{"compound": "gallium monoarsenide (GaAs)", "system": "Pt incorporated on the Ga sublattice, charge 0, spin 3/2, about Td symmetry, nucleus: As with 4 Ga at 2.45 to 2.46 Å, 10.12 Å from the atom with the most spin, mean of 12 alike", "method": "DD-PBE0 on HSE06 geometries", "remark": "the ground state is unsure", "⁷⁵As nuclear quadrupole coupling constant [MHz]": 1.20, "atomic spin population (Voronoi partitioning) [electrons]": 0.009}